Computed values

formula; symmetry; method; unscreened free-carrier plasma energy ħω_p [eV]; lowest unscreened intraband plasma energy over electric-field directions [eV]; ħω of the lowest plasmon [eV]; plasmonic quality factor −ε1/ε2 at 633 nm; solar absorptance αs (opaque) [%]; luminous transmittance of a 10 nm thick film [%]
tetragonal LaMg₂Ag₄; I4/mmm; r²SCAN; 4.88; 4.72; 9.61; 0.67; 33; 29
hexagonal MgNi; P6₃/mmc; r²SCAN; 3.78; 3.53; 12.10; 0.66; 36; 33